Q: What does r2SCAN + a Boltzmann size-effect model give for monoclinic CoGe (space group C2/m, no. 12) (monocrystalline with (100) top facet, current flow in the plane of that facet and normal to [010], zero surface specularity) (remark: not checked against measurements; its bulk resistivity comes from a calculation that missed its lab check)?
A: The resistivity of a 5 nm wide square wire at 295 K is 71.2 micro-ohm cm, the resistivity of a 10 nm wide square wire at 295 K is 55.4 micro-ohm cm and the resistivity of a 20 nm wide square wire at 295 K is 46.3 micro-ohm cm.

Task: estimate the r2SCAN + a Boltzmann size-effect model result for CdPt2Ca2 (space group Immm, no. 71) (monocrystalline with (010) top facet, current flow in the plane of that facet and normal to [100], zero surface specularity) (remark: not checked against measurements; its bulk resistivity comes from a calculation that missed its lab check).
Answer: resistivity of a 5 nm wide square wire at 295 K 49.2 micro-ohm cm, resistivity of a 10 nm wide square wire at 295 K 31.2 micro-ohm cm and resistivity of a 20 nm wide square wire at 295 K 22.0 micro-ohm cm